Simulation summary

Al8As5PSb2 (space group No. 8), Vac_Sb^0 (site 1 of 2), 48-atom cell, μi = μi(pure element) | r2SCAN | energy of formation 2.92 eV
AlC2Hf4Se (space group No. 187), Vac_Se^0, 32-atom cell, μi = μi(pure element) | HSE06 (remark: doubtful: it includes the strain energy of another functional's geometry) | energy of formation 3.71 eV
HgZnSeTe (space group Pm), neutral Te vacancy (next to 3 Hg and 1 Zn), 24-atom cell, from the pure elements | r2SCAN | energy of formation 1.38 eV
Ag3Mn3Se8V (space group No. 166), neutral native vanadium interstitial, 30-atom cell, μi = μi(pure element) | PBEsol | energy of formation 0.41 eV